First-principles data

r²SCAN predicts that the (110) surface of CoSi (P213) (B20 structure, 15.5 Å slab, relaxed in the 1×1 cell, cut between atomic planes 0.39 Å apart, with Si outermost on both sides, for the Co atom 1.23 Å below the outermost atom) (remark: r2SCAN probably overstates the clean faces' magnetism) has an outward displacement from the bulk site of -0.03 Å, a lateral displacement from the bulk site of 0.06 Å, a Bader charge of -0.31 e, a shortest Co-Si distance of 2.255 Å and an atomic magnetic moment of 1.04 μB.